Calculated properties

Q: What does rev-vdW-DF2 give for SiCl₂F/TaSi₂(101̄2) (Si-terminated) (remark: this method missed its lab check)?
A: The reaction energy of formation from gaseous HF, SiH₄, HCl and H₂ is -3.66 eV.

Task: estimate the r2SCAN result for interstitial F in a non-crystalline In-Ga-Zn mixed oxide (In:Ga:Zn = 1:3:2 by moles of metal) (fluoride site in the -1 state, F–cation distances 1.93 Å (Ga) and 2.34 Å (Zn), EF at the CB edge, ref. ½F₂) (remark: a learned potential made the glass; not checked against measurements; one site in one model).
Answer: formation energy of the defect in the -1 charge state -3.60 eV

Task: estimate the HSE06 result for Cl_O in amorphous In-Ga-Zn-O (In:Ga:Zn = 4:1:1) (EF = E_CBM, chemical potentials from ½Cl₂ and ½O₂, O site with bonds of 2.00 Å to Ga, 2.07 Å to Zn, and 2.27 and 2.30 Å to In before substitution) (remark: a learned potential made the glass; not checked against measurements; one site in one model; includes a lasting rearrangement of the glass).
Answer: formation energy of the defect in the +1 charge state 1.18 eV

Q: What does DD-PBE0 give for interstitial oxygen in amorphous indium zinc oxide (In:Zn = 1:3) (at a site where it rests at charge 0 as a peroxide ion, with O bonded to Zn at 1.98 Å, In at 2.18 Å, and O bonded to Zn at 1.94 Å, Zn at 2.08 Å, In at 2.27 Å, Fermi level at the conduction band minimum, against ½O2) (remark: a learned potential made the glass; not checked against measurements, and a related check on crystals missed; one site in one model)?
A: The formation energy of the defect in the -2 charge state is -1.10 eV.